Relaxed structures from a DFT study of an ordered monolayer of the amine C12H27N (R-NH2 → RNH2*, R = dodecyl) on bare tetragonal W2N(001), of the β-Mo2N type

They can include metastable forms, forms that only their symmetry keeps from distorting, and reference structures, such as a clean host or a free molecule. Many lattices were held, and may come from another functional. Learned potentials proposed many of the starting structures, and made any amorphous part.

A slab (12 C, 27 H, 5 N and 8 W atoms), relaxed in rev-vdW-DF2 with the first 6 atoms held:
52
Lattice="3.0256 -3.0256 0 3.0256 3.0256 0 0 0 42" pbc="T T F"
W 3.026 0 1
N 1.513 -1.513 1.143
W 0 0 1.286
W 1.513 1.513 2.96
N 3.026 0 3.103
W 1.513 -1.513 3.246
N 4.533 -1.504 5.059
W 3.037 3.014 5.146
W 3.022 0.003 5.382
W 1.542 -1.525 7.034
W 4.509 -1.513 7.165
N 3.033 2.99 7.33
H 2.858 1.037 9.314
N 1.836 1.2 9.381
H 1.43 0.27 9.586
H 4.859 0.151 10.061
C 4.587 -0.849 10.457
H 3.496 -0.84 10.632
H 3.414 1.805 11.478
C 2.338 1.868 11.735
H 2.053 0.863 12.108
H 2.416 -2.147 12.461
C 5.176 -0.126 12.847
H 4.108 -0.071 13.129
H 1.033 -0.492 13.794
C 2.992 2.596 14.086
H 2.726 1.589 14.467
H 3.097 -1.426 14.832
C 2.838 -2.435 15.213
H 4.801 0.646 15.516
H 1.737 0.226 16.133
C 0.674 0.279 16.437
H 3.443 2.294 16.814
H 3.797 -0.722 17.194
C 3.547 -1.734 17.571
H 2.486 -1.687 17.879
H 2.452 0.941 18.486
C 1.389 0.982 18.791
H 1.142 -0.032 19.164
H 4.495 -0.021 19.557
C 4.251 -1.036 19.93
H 3.188 -0.999 20.232
H 3.154 1.665 20.86
C 2.087 1.684 21.155
H 1.856 0.663 21.518
H 5.139 0.675 21.924
C 4.918 -0.344 22.296
H 3.852 -0.334 22.587
H 0.799 -0.624 23.28
C 2.75 2.393 23.528
H 2.516 1.403 23.953
H 5.608 0.117 24.317

A slab (12 C, 27 H, 5 N and 8 W atoms), relaxed in rev-vdW-DF2 with the first 6 atoms held:
52
Lattice="3.0256 -3.0256 0 3.0256 3.0256 0 0 0 42" pbc="T T F"
W 3.026 0 1
N 1.513 -1.513 1.143
W 0 0 1.286
W 1.513 1.513 2.96
N 3.026 0 3.103
W 1.513 -1.513 3.246
N 4.533 -1.502 5.059
W 0.011 -0.011 5.143
W 3.021 0.004 5.382
W 1.542 -1.524 7.034
W 4.505 -1.514 7.165
N 3.029 2.988 7.328
H 2.871 1.093 9.317
N 1.84 1.205 9.378
H 1.482 0.251 9.573
H 4.778 0.143 10.082
C 4.541 -0.871 10.464
H 3.45 -0.909 10.631
H 3.379 1.865 11.489
C 2.3 1.861 11.742
H 2.072 0.832 12.087
H 2.231 -2.17 12.517
C 5.073 -0.176 12.879
H 4.006 -0.21 13.174
H 0.964 -0.371 13.805
C 2.925 2.581 14.102
H 2.778 1.534 14.433
H 2.758 -1.481 14.938
C 2.664 -2.531 15.278
H 4.64 0.378 15.613
H 1.623 0.42 16.132
C 0.577 0.265 16.462
H 3.542 2.231 16.777
H 3.336 -0.801 17.34
C 3.313 -1.86 17.662
H 2.279 -2.046 18.015
H 2.291 1.182 18.477
C 1.26 0.972 18.825
H 1.256 -0.091 19.133
H 3.964 -0.112 19.725
C 3.974 -1.175 20.036
H 2.948 -1.396 20.389
H 2.954 1.906 20.846
C 1.928 1.674 21.195
H 1.947 0.611 21.501
H 4.601 0.58 22.091
C 4.627 -0.479 22.407
H 3.603 -0.714 22.754
H 0.586 -0.404 23.256
C 2.58 2.385 23.568
H 2.579 1.353 23.954
H 5.35 0.029 24.405

A slab (12 C, 27 H, 5 N and 8 W atoms), relaxed in rev-vdW-DF2 with the first 6 atoms held:
52
Lattice="3.0256 -3.0256 0 3.0256 3.0256 0 0 0 42" pbc="T T F"
W 3.026 0 1
N 1.513 -1.513 1.143
W 0 0 1.286
W 1.513 1.513 2.96
N 3.026 0 3.103
W 1.513 -1.513 3.246
N 1.512 1.507 5.058
W 3.024 3.023 5.143
W 3.028 -0.005 5.387
W 4.53 1.505 7.038
W 1.536 1.524 7.167
N 3.038 -3.01 7.317
H 3.36 -1.85 9.443
N 1.361 1.297 9.415
H 1.774 0.365 9.585
H 4.539 0.245 10.086
C 4.78 -0.772 10.466
H 2.851 2.197 10.586
H 2.957 -1.065 11.55
C 4.043 -1.052 11.774
H 1.266 0.952 12.125
H 4.089 0.977 12.522
C 4.301 -0.046 12.894
H 5.371 -0.055 13.172
H 2.377 -0.313 13.837
C 3.444 -0.32 14.131
H 3.648 -1.347 14.494
H 3.476 1.699 14.908
C 3.655 0.669 15.275
H 4.714 0.642 15.595
H 1.694 0.446 16.159
C 2.753 0.402 16.48
H 2.917 -0.635 16.835
H 2.826 2.41 17.284
C 2.969 1.371 17.642
H 4.022 1.31 17.977
H 4.017 -1.828 18.502
C 2.045 1.118 18.833
H 2.173 0.074 19.179
H 5.196 0.09 19.654
C 2.281 2.071 20.004
H 3.331 1.976 20.342
H 3.322 -1.072 20.86
C 4.372 -1.189 21.191
H 1.44 0.787 21.529
H 4.557 0.795 22.02
C 4.639 -0.251 22.368
H 2.661 2.649 22.699
H 2.648 -0.322 23.267
C 3.703 -0.465 23.557
H 3.799 -1.485 23.964
H 3.924 0.242 24.373

A slab (24 C, 54 H, 14 N and 24 W atoms), relaxed in rev-vdW-DF2 with the first 18 atoms held:
116
Lattice="-3.0256 9.0769 0 -6.0513 0 0 0 0 42" pbc="T T F"
W -3.026 0 1
W -6.051 3.026 1
W -3.026 6.051 1
N -1.513 1.513 1.143
N -4.538 4.538 1.143
N -7.564 7.564 1.143
W 0 0 1.286
W -3.026 3.026 1.286
W -6.051 6.051 1.286
W -4.538 1.513 2.96
W -1.513 4.538 2.96
W -4.538 7.564 2.96
N -3.026 0 3.103
N -6.051 3.026 3.103
N -3.026 6.051 3.103
W -1.513 1.513 3.246
W -4.538 4.538 3.246
W -7.564 7.564 3.246
N -7.56 4.54 5.046
N -4.544 1.524 5.067
W -6.044 6.042 5.138
N -4.539 7.565 5.101
W -3.019 3.033 5.152
W -3.024 9.07 5.165
W -3.042 0.01 5.376
W -6.051 3.026 5.378
W -3.026 6.033 5.374
W -1.513 1.502 7.019
W -4.524 4.538 7.026
W -7.548 7.551 7.01
W -4.554 7.586 7.146
W -4.574 1.477 7.173
W -1.524 4.535 7.16
N -3.035 2.999 7.343
N -6.048 6.036 7.323
N -3.033 9.05 7.374
H -3.239 0.674 9.265
N -4.114 1.216 9.394
N -7.445 4.636 9.409
H -6.458 4.921 9.491
H -2.542 6.39 9.533
H -3.837 2.139 9.753
H -1.44 3.68 9.787
H -4.08 4.473 9.896
H -8.41 8.696 9.894
H -0.706 1.645 10.034
C -2.249 5.561 10.208
C -4.97 0.517 10.385
C -3.493 4.886 10.754
H -4.82 6.587 10.827
C -6.092 1.406 10.892
H -7.714 5.985 11.04
H -4.345 0.18 11.237
H -5.667 2.365 11.253
H -3.205 4.036 11.403
C -4.348 5.88 11.542
H -4.335 8.898 11.635
H -2.633 1.924 11.792
H -6.096 4.619 11.797
C -0.839 0.748 12.016
H -3.689 6.496 12.186
C -5.414 5.227 12.421
H -6.644 7.006 12.543
C -1.911 1.669 12.593
H -0.149 0.436 12.827
H -1.446 2.627 12.9
H -4.931 4.513 13.115
C -6.226 6.24 13.228
H -1.98 5.05 13.357
H -3.119 0.11 13.489
H -4.483 2.218 13.469
C -2.674 1.081 13.78
H -5.548 6.79 13.908
C -7.359 5.611 14.037
H -2.566 7.37 14.123
C -3.772 2.011 14.294
H -1.962 0.858 14.6
H -3.326 2.988 14.564
H -6.939 4.86 14.734
C -8.177 6.633 14.825
H -3.914 5.426 15.012
H -6.341 2.61 15.138
H -4.993 0.483 15.221
C -4.546 1.459 15.49
H -7.501 7.21 15.485
C -3.239 6.01 15.668
H -4.494 7.771 15.746
C -5.646 2.402 15.977
H -5.198 3.379 16.247
H -3.843 1.255 16.321
H -2.797 5.279 16.372
C -4.053 7.039 16.451
H -5.85 5.846 16.65
H -2.174 3.032 16.811
H -0.856 0.898 16.885
H -3.373 7.619 17.104
C -6.442 1.862 17.164
C -5.163 6.423 17.301
H -6.4 8.193 17.394
C -1.476 2.824 17.647
H -7.066 3.797 17.908
H -5.751 1.637 18
H -4.722 5.689 18.003
C -5.963 7.456 18.094
H -7.787 6.278 18.317
H -4.087 3.453 18.481
H -2.719 1.328 18.59
H -5.272 8.025 18.743
C -2.27 2.305 18.847
C -7.071 6.835 18.944
C -3.368 3.269 19.297
H -7.637 7.6 19.5
H -2.945 4.244 19.593
H -1.576 2.111 19.685
H -6.655 6.127 19.68
H -3.931 2.874 20.157

A slab (24 C, 54 H, 14 N and 24 W atoms), relaxed in rev-vdW-DF2 with the first 18 atoms held:
116
Lattice="-3.0256 9.0769 0 -6.0513 0 0 0 0 42" pbc="T T F"
W -3.026 0 1
W -6.051 3.026 1
W -3.026 6.051 1
N -1.513 1.513 1.143
N -4.538 4.538 1.143
N -7.564 7.564 1.143
W 0 0 1.286
W -3.026 3.026 1.286
W -6.051 6.051 1.286
W -4.538 1.513 2.96
W -1.513 4.538 2.96
W -4.538 7.564 2.96
N -3.026 0 3.103
N -6.051 3.026 3.103
N -3.026 6.051 3.103
W -1.513 1.513 3.246
W -4.538 4.538 3.246
W -7.564 7.564 3.246
N -4.538 1.51 5.107
N -7.559 4.538 5.053
W -6.052 6.055 5.12
N -4.536 7.553 5.061
W -3.023 3.042 5.165
W -3.038 9.071 5.161
W -6.061 3.035 5.372
W -3.033 6.041 5.384
W -6.039 9.069 5.377
W -1.518 1.522 7.024
W -4.586 4.542 7.024
W -7.553 7.572 7.012
W -4.516 1.515 7.139
W -1.544 4.507 7.164
W -4.488 7.599 7.17
N -6.058 6.067 7.305
N -6.034 0.035 7.363
N -3.047 3.028 7.38
N -1.789 4.8 9.388
H -2.789 5.065 9.38
N -4.843 7.721 9.424
H -5.856 7.93 9.38
H -7.327 5.67 9.594
H -1.141 0.6 9.689
H -4.751 6.78 9.834
H -8.315 7.903 9.785
H -5.627 3.111 9.915
H -2.015 2.845 10.108
C -4.181 8.739 10.278
C -1.556 3.79 10.454
C -8.821 8.337 10.678
C -6.135 3.589 10.776
H -5.22 0.173 10.915
H -5.643 4.576 10.91
H -4.796 8.92 11.184
H -2.092 4.104 11.371
H -6.773 6.574 11.494
H -3.994 1.979 11.576
H -3.217 6.42 11.632
H -6.491 1.796 11.931
C -2.703 7.377 11.867
C -5.96 2.759 12.048
C -7.32 7.088 12.31
C -4.503 2.489 12.419
H -6.791 8.049 12.462
H -3.974 3.454 12.551
H -3.263 7.814 12.719
H -6.459 3.27 12.895
H -5.262 5.426 13.182
H -2.402 0.843 13.266
H -7.767 5.3 13.452
H -4.905 0.699 13.566
C -7.22 6.255 13.586
C -4.364 1.657 13.694
C -5.779 5.964 14.001
C -2.916 1.372 14.093
H -5.233 6.92 14.123
H -2.372 2.33 14.218
H -7.741 6.785 14.408
H -4.876 2.176 14.527
H -3.717 4.313 14.881
H -3.867 8.786 14.966
H -6.223 4.199 15.173
C -5.67 5.152 15.29
H -6.372 8.673 15.252
C -2.797 0.549 15.376
C -4.227 4.857 15.7
C -1.354 0.254 15.785
H -3.676 5.81 15.816
H -0.801 1.208 15.9
H -6.181 5.696 16.109
H -3.308 1.083 16.2
H -2.163 3.21 16.599
H -8.374 7.662 16.698
H -4.669 3.093 16.874
C -4.12 4.049 16.992
H -4.826 7.571 16.961
C -4.274 8.523 17.078
C -2.679 3.76 17.41
H -2.131 4.715 17.521
C -2.836 8.227 17.502
H -5.303 0.102 17.602
H -4.637 4.592 17.807
H -4.788 9.07 17.892
H -6.628 2.158 18.339
H -6.829 6.558 18.443
H -3.109 2.003 18.595
C -2.571 2.963 18.711
H -3.307 6.501 18.715
C -2.739 7.445 18.813
C -1.124 2.701 19.128
C -7.349 7.142 19.222
H -6.639 3.647 19.309
H -6.776 8.073 19.37
H -3.097 3.509 19.516
H -3.24 8.019 19.614
H -1.067 2.101 20.05
H -7.304 6.567 20.159

A slab (24 C, 54 H, 14 N and 24 W atoms), relaxed in rev-vdW-DF2 with the first 18 atoms held:
116
Lattice="-3.0256 9.0769 0 -6.0513 0 0 0 0 42" pbc="T T F"
W -3.026 0 1
W -6.051 3.026 1
W -3.026 6.051 1
N -1.513 1.513 1.143
N -4.538 4.538 1.143
N -7.564 7.564 1.143
W 0 0 1.286
W -3.026 3.026 1.286
W -6.051 6.051 1.286
W -4.538 1.513 2.96
W -1.513 4.538 2.96
W -4.538 7.564 2.96
N -3.026 0 3.103
N -6.051 3.026 3.103
N -3.026 6.051 3.103
W -1.513 1.513 3.246
W -4.538 4.538 3.246
W -7.564 7.564 3.246
W -0.004 0.004 5.138
N -4.535 1.501 5.066
N -1.514 4.536 5.097
N -4.538 7.566 5.053
W -3.032 3.021 5.16
W -6.054 6.064 5.151
W -6.04 3.017 5.376
W -3.037 6.065 5.37
W -6.054 9.073 5.385
W -1.499 1.515 7.019
W -4.549 4.544 7.014
W -7.604 7.567 7.022
W -7.551 4.543 7.131
W -4.491 1.551 7.179
W -4.568 7.536 7.165
N -0.005 0.013 7.328
N -3.007 3.059 7.357
N -6.069 6.048 7.352
H -5.833 1.83 9.424
N -4.803 1.753 9.443
N -4.889 7.579 9.412
H -5.603 8.32 9.445
H -4.322 3.786 9.565
H -5.382 6.698 9.627
H -2.248 2.212 9.827
H -4.58 0.868 9.916
H -2.644 6.118 9.9
H -3.139 8.576 9.942
C -4.252 2.894 10.222
C -3.824 7.848 10.406
C -2.816 2.665 10.667
H -2.346 3.651 10.835
C -3.047 6.606 10.81
H -4.897 3.083 11.103
H -7.292 7.7 11.246
H -3.728 5.88 11.298
H -4.262 8.317 11.307
H -6.684 5.276 11.415
H -0.571 1.372 11.695
H -3.031 0.781 11.756
C -7.967 6.986 11.764
C -2.678 1.819 11.936
C -7.143 5.806 12.274
C -1.245 1.783 12.47
H -6.956 2.822 12.643
H -8.381 7.539 12.631
H -3.344 2.226 12.722
H -1.767 5.075 12.761
H -5.381 6.957 12.775
H -4.781 4.504 12.99
C -6.06 6.232 13.265
H -5.033 0.521 13.519
H -4.459 9.019 13.604
C -1.085 0.982 13.762
C -5.238 5.072 13.825
H -6.53 6.782 14.104
C -5.7 0.961 14.286
H -5.914 4.362 14.341
H -3.47 6.233 14.274
H -5.347 2.002 14.426
H -1.753 1.404 14.538
H -2.828 3.819 14.54
C -4.144 5.522 14.792
C -3.318 4.372 15.367
H -6.49 8.704 15.375
H -2.892 8.239 15.472
C -5.543 0.196 15.599
H -4.604 6.094 15.623
H -3.993 3.646 15.859
H -7.648 5.579 15.879
C -4.103 0.151 16.113
H -6.96 3.159 16.113
H -3.702 1.182 16.175
H -6.192 0.657 16.368
C -2.259 4.835 16.368
C -1.406 3.703 16.941
H -2.757 5.373 17.199
H -4.952 7.877 17.261
H -2.062 2.963 17.441
H -5.755 4.943 17.433
H -7.433 7.536 17.426
C -6.998 8.552 17.478
H -5.001 2.533 17.701
C -6.399 4.194 17.932
H -2.083 0.396 18.004
C -5.559 8.46 17.983
H -4.585 0.027 18.216
C -5.535 3.07 18.503
H -6.903 4.729 18.758
H -6.15 2.331 19.043
H -3.409 7.069 19.145
H -4.781 3.455 19.208
H -5.926 6.833 19.355
C -5.443 7.827 19.37
C -3.997 7.687 19.844
H -3.502 8.671 19.907
H -6.018 8.433 20.094
H -3.937 7.22 20.839
